- Ba3Ti2O7 (space group Fmm2, orthorhombic): r2SCAN electron effective mass for density of states calculations 2.5 m_e, electron effective density of states (Nc) at 300 K 1e+20 per cm³, energy of the next conduction band above the lowest one 0.02 eV, hole effective mass mh* 5.0 m_e, hole DOS mass mdh 11 m_e, 300 K effective density of valence-band states NV 9e+20 per cm³
- Zr4AuGa3 (space group Pmm2): r2SCAN nearest-neighbour Ga–Ga distance 2.56 Å, distance between the nearest gold and gallium atoms 2.62 Å, distance between the nearest zirconium and gallium atoms 2.80 Å
- NpHCl5 (space group C2/c, monoclinic): r²SCAN+rVV10 volume 26.0 A^3/atom
- Ba2PdAu (space group P4/mmm, tetragonal): r2SCAN bare conduction-electron plasma energy Ep 4.31 eV, lowest-energy plasmon 1.15 eV, above-plasmon transparency window width 0.00 eV, solar absorptivity of the opaque material 52 %, luminous transmittance T_lum for a 10 nm thin film 31 %, spectral width of the indefinite-permittivity range 0.00 eV
- LaPd4Sb (space group Cmmm, orthorhombic): r2SCAN (remark: metallic, and in good metals electrons carry most of the heat) Pugh ratio (K/G) 3.30, longitudinal speed of sound 4.30 km s⁻¹, speed of sound (transverse waves) 2.00 km s⁻¹, average sound velocity 2.25 km s⁻¹, Debye temperature 249 K, theoretical minimum κL 0.64 W m⁻¹ K⁻¹
- KFe(HSO4)(SO4)·2H2O (space group P1, triclinic): r²SCAN+U calculated smallest direct band-gap energy Eg,dir 3.56 eV
- CsI2Br (space group Pnma, orthorhombic): r²SCAN+rVV10 volume 42.5 A^3/atom
- Ni15PtAl4 (space group P4/mmm, tetragonal): r2SCAN number of electrons in occupied 3d states per Ni atom 8.8, EF-referenced center of mass of the occupied Ni 3d partial DOS -2.11 eV, number of electrons in occupied 5d states per Pt atom 9.0, EF-referenced center of mass of the occupied Pt 5d partial DOS -4.13 eV, number of electrons in occupied 3p states per Al atom 2.4, EF-referenced center of mass of the occupied Al 3p partial DOS -4.37 eV
- Ca2Ni7InP3 (space group I-4m2): r2SCAN magnetic moment per atom 0.00 μ_B/atom
- Ca3Hf2ZrN6 (space group C2/m): r²SCAN shifted to the HSE06 gap long-wavelength refractive index 2.73, high-frequency dielectric constant 7.47, refractive index at 589 nm 3.16, zero-frequency electronic birefringence Δn(0) 0.150, birefringence value (Δn) at λ = 589 nm 0.177, E_onset (direct absorption, α = 1/μm) 2.26 eV
- YPdPt2 (space group P4/mmm, tetragonal): r2SCAN mean net atomic charge of Y from Bader analysis 1.78 e, mean net atomic charge of Pd from Bader analysis -0.34 e, mean net atomic charge of Pt from Bader analysis -0.72 e
- NiCr7O12 (space group R3c, rhombohedral): r²SCAN+U magnetic moment per atom 0.14 μ_B/atom